Computed values

θ-tantalum mononitride by PET-MAD-S 1.6 (machine-learned potential) => formation energy from the elements -1.34 eV atom⁻¹; vs experiment: TaN (B35 type, P6/mmm): formation enthalpy = -59 kcal/mol (298 K)
tetragonal Ag1 Hf2 Mg1 Pd2 Zr2 [P4mm, No. 99], 2 + 2 superlattice by DFT-r2SCAN => average volume per atom 19.4 Å^3/atom
HfFeAg4 [F-43m] by DFT-PBEsol => net magnetization 0.34 μB per atom
cobalt(II) selenide, two-dimensional crystal, two layers, parallel, Se over Se by DFT-HSE06 => density of states within about 0.2 eV of the Fermi energy 0.539 states/eV per atom
MgYCuAsP [P3m1], 1 + 1 superlattice by MS-B86bl => average volume per atom 19.9 Å^3/atom
VSe2H, sheet by DFT-r2SCAN => E_vac − E_CBM 4.31 eV
tetragonal Ni1 Pt2 [I4/mmm, No. 139] by DFT (LDA) => average volume per atom 13.2 Å^3/atom
Ti4CrWAl2Ga2 [P2/m], 2 + 2 superlattice by PET-OMat-S (machine-learned potential) => Hill shear modulus 59.16 GPa, VRH Young's modulus 152.7 GPa, maximum zone-centre vibrational frequency of the computational cell 438.9 cm-1, Poisson's ratio (Hill) 0.290, aggregate compressional wave velocity VP 5.579 km s⁻¹, polycrystalline transverse sound velocity 3.034 km s⁻¹
orthorhombic Co2 Ir1 W1 [Amm2, No. 38] by DFT-r2SCAN => density of states within about 0.4 eV of the Fermi energy 0.561 states/eV per atom, spin polarization near the Fermi level -1.99 %, maximum spin magnetic moment on a single atom 1.237 Bohr magnetons
cubic Co1 Fe2 Ge1 [F-43m, No. 216] by DFT-r2SCAN => index of refraction n for 589 nm light 3.229, index of refraction n for 193 nm light 2.112, extinction coefficient κ (λ = 193 nm) 2.009
monoclinic Bi1 Br2 Sb1 Sr4 [P2/m, No. 10], 1 + 1 superlattice by DFT-HSE06 => D_calc 4.614 g/cm^3, avg. NN distance rNN 3.305 Å, a 7.982 Å, unit cell dimension b 4.835 Å, lattice parameter c 8.372 Å, lattice parameter β (conventional cell) 110.5 deg
orthorhombic Al2 Ta1 [Pnma, No. 62] by DFT-PBEsol => density of states within about 0.4 eV of the Fermi energy 0.403 states/eV per atom
Pt2Mg3Ag3 [R-3m], 1 + 1 superlattice by rSCAN => reflectivity R(λ = 589 nm) 61.41 %, index of refraction n for 589 nm light 1.964, extinction coefficient κ (λ = 589 nm) 3.402, index of refraction n for 193 nm light 1.052, extinction coefficient κ (λ = 193 nm) 1.474
orthorhombic Ag1 Au8 Cu1 In2 [Pmmm, No. 47], 1 + 1 superlattice by HSE12s => calculated E_gap 0.00 eV
tetragonal As1 Ca2 P1 Sn2 [P4mm, No. 99] by DFT-HSE06 => calculated E_gap 0.00 eV
cubic Cd3 La1 [Fm-3m, No. 225] by HISS => average volume per atom 25.2 Å^3/atom